First-principles data

Cu3 In1 O2 (R-3m)
functional: RPBE
density of states within about 0.2 eV of the Fermi level: 0.050 states/eV per atom

ordered CoGe0.5Si0.5 (P21), (001) facet, 4.6 Å thick
functional: PBE
surface energy: 1.8 J/m2

ordered Sn0.5Ge0.5S (Cm), (010) facet, 3.9 Å thick
functional: HSE06@PBE
electron affinity: 3.6 eV

hexagonal Na3Sb, (10-11) facet, 8.3 Å thick
functional: PBEsol
mean distance to the nearest neighbour: 3.126 Å
distance between the film's outermost nuclei: 8.696 Å
shortest distance between two atoms: 3.046 Å

Mo3 S4 Se2, S(Se)⁰ in a sheet, 36-atom host supercell, chemical potentials taken from the elemental phases
functional: vdW-DF2
remark: doubtful: it includes the strain energy of another functional's geometry
formation energy: -0.8 eV

TaSi2, (001) film, about 8 Å thick, with Ge for the outermost Si
functional: PBEsol
mean distance to the nearest neighbour: 2.650 Å
height between the outermost atoms: 6.670 Å
distance from a replaced site to the nearest atom of the rest of the film: 2.652 Å

Mo1 Nb1 Re1 S6 (Cm)
functional: r²SCAN+D3(BJ)-ATM
volume: 18 Å³/atom

CuNi3 (Pm-3m)
functional: PBEsol
lattice constant a: 3.485 Å
density: 9.401 g/cm³
mean distance to the nearest neighbour: 2.464 Å
shortest distance between two atoms: 2.464 Å